ZnSnO3 (zinc tin trioxide) [No. 155] by PBEsol+D3(BJ) → electron band mass 0.18 m_e
InScN2 [Pmc21], on the lattice of InGaN2 by PBEsol → electron band mass 0.39 m_e
Al4ZnAs4S [No. 160], (0001) plane strained biaxially by -1.2% by r²SCAN → electron band mass 0.34 m_e
TiCu2BaS4 [No. 23], P = 4.5 GPa by LDA → electron band mass 0.46 m_e
NbLu2LiO6 [No. 14], (010) plane strained biaxially by +1.6% by r2SCAN+SOC → electron band mass 1.46 m_e
C4H5IN2O [No. 2], (010) plane strained biaxially by -3% by r2SCAN+D3(BJ) (remark: doubtful) → electron band mass 1.45 m_e
LaCsS2 [No. 166] by LDA → electron band mass 0.57 m_e
Sr2As2O2S3 [No. 12] by r²SCAN (remark: doubtful) → electron band mass 0.40 m_e
Li2Pb2STeF2 [No. 99] by rev-vdW-DF2 → electron band mass 0.30 m_e
MgCd2HgS4 [I-42m] by PBEsol → electron band mass 0.14 m_e
CuLuBaS2Se [No. 63] by BLYP → electron band mass 0.60 m_e
ScCsTe2O8 [P-3m1] by HSE06 → electron band mass 0.57 m_e
C16H22Br6F2Sb2Sn [No. 2] by rVV10 (remark: doubtful) → electron band mass 1.98 m_e
SbCl5 (antimony(V) chloride) [No. 194], P = 1.5 GPa by HSE06+D3 → electron band mass 0.39 m_e
ZnSe (zinc monoselenide) [No. 160] by SOGGA11 → electron band mass 0.13 m_e; vs experiment: ZnSe (cubic, F-43m): electron mass = 0.16 m_e
BaSnF6 [Fm-3m], -1.6% biaxial strain in the (111) plane by r²SCAN → electron band mass 0.73 m_e
La2Te2S [No. 166], (0001) plane strained biaxially by +3% by r2SCAN+D3(BJ) → electron band mass 0.75 m_e
chalcopyrite copper aluminium disulphide, (001) plane strained biaxially by +0.5% by r²SCAN → electron band mass 0.43 m_e; vs experiment: unstrained CuAlS2 (I-42d): electron mass = 0.12 m_e (single crystal, exciton reflectivity analysis)
Ca3AsClBr2 [No. 123] by HLE16 → electron band mass 0.64 m_e
Ga2Sc2YN5 [No. 160], in the unit cell of YSc2In2N5 by r²SCAN → electron band mass 0.49 m_e
Ga7PAs6 [No. 160] by r2SCAN+rVV10 → electron band mass 0.07 m_e
Li2Si3O7 [Pbcm], -1.6% uniaxial strain along [100] by r²SCAN → electron band mass 0.55 m_e
C6H9N3S2 [No. 4], (001)-plane biaxial strain: +3%, cell clamped out of plane by rVV10 → electron band mass 1.94 m_e
MgBaO2 [No. 129] by PBEsol+SOC → electron band mass 0.51 m_e
Rb2SBr4 [No. 139], applied [100]–[001] shear of +3% by r²SCAN (remark: doubtful) → electron band mass 0.72 m_e
Cd3BeS2Se2 [No. 160] by PBEsol → electron band mass 0.12 m_e
S [P21/c], at 8 GPa by vdW-DF → electron band mass 1.05 m_e
InGa3AlSb5 [Cm] by r²SCAN (remark: doubtful: the gap is so narrow that the bands may be inverted) → electron band mass 0.03 m_e
TeAsI [No. 11] by HLE16 → electron band mass 0.46 m_e
β-trilithium nitride [No. 194], applied [11-20]–[1-100] shear of +3% by PBEsol → electron band mass 0.33 m_e
MoSe2 [P-6m2] by PBEsol → electron band mass 0.65 m_e; vs experiment: MoSe2 (P63/mmc): electron mass = 0.8 m_e (monolayer)
C2I4O2Pt2 [No. 15], (001)-plane biaxial strain: -2.25%, cell clamped out of plane by rVV10 → electron band mass 1.29 m_e